First-principles data

Cd2Sn2As3P (Fmm2) / HSE06 hybrid DFT (remark: doubtful: it includes the strain energy of another functional's geometry) / energy of formation: -0.16 eV/atom
trigonal ordered Rb1.5Na0.5MoO4 (P-3m1, #164), W dopant on a Mo site (W(Mo)), 1 out of 6 / WC (remark: doubtful: it includes the strain energy of another functional's geometry) / substitution energy: -0.57 eV
tetragonal intermetallic SrAu2ZnSn (I-4m2, #119), Al dopant on a Zn site (Al(Zn)), 1 out of 5 / vdW-DF2 / density of states within about 0.4 eV of the Fermi level: 0.456 states/eV per atom
tetragonal intermetallic TiCuSn4 (P4/mcc, #124) / r2SCAN meta-GGA / volume: 21.0 Å³/atom